First-principles data

When trigonal Se [P3121] is calculated with rev-vdW-DF2 (remark: doubtful: it relaxed to a cell whose proportions differ from the given one's by over 8%), the lowest q = 0 optical phonon frequency ν_opt (minus sign if imaginary) is 121.8 1/cm.
When Ti3Ag3Au [Cmmm] is calculated with MACE-MPA-0 (machine-learned potential), the lowest q = 0 optical phonon frequency ν_opt (minus sign if imaginary) is 41.15 1/cm.
When the Ta-Mo-W-Co compound TaMoW2Co8 [P3m1] is calculated with DFT (PBEsol), the lowest q = 0 optical phonon frequency ν_opt (minus sign if imaginary) is 63.30 1/cm.
When carbon dioxide [P4_2/mnm] (at 1.5 GPa) is calculated with HSE06+D3, the lowest q = 0 optical phonon frequency ν_opt (minus sign if imaginary) is 106.5 1/cm.
We ran DFT (PBEsol) on BaHfN2O8 [P-3m1] and found that its lowest q = 0 optical phonon frequency ν_opt (minus sign if imaginary) is -157.3 1/cm, its optical absorption threshold at 10 per micron is 4.428 eV, its optical reflectivity at a wavelength of 589 nm is 10.41 %, its real refractive index (589 nm) is 1.952, its Im(ñ) at 589 nm is 0.000 and its real refractive index (193 nm) is 2.368.
We ran DFT (PBEsol) on VWMn4 [P-3m1] and found that its lowest q = 0 optical phonon frequency ν_opt (minus sign if imaginary) is 104.6 1/cm.
When palladium indium antimonide (PdInSb4) [P4/mmm] is calculated with SevenNet-l3i5 (machine-learned potential) (remark: doubtful: it relaxed to a cell whose proportions differ from the given one's by over 8%), the lowest q = 0 optical phonon frequency ν_opt (minus sign if imaginary) is -62.16 1/cm.
We ran DFT (PBEsol) on the Ti-Mo-Ni compound Ti5Mo4Ni [P4/mmm] and found that its lowest q = 0 optical phonon frequency ν_opt (minus sign if imaginary) is 26.80 1/cm.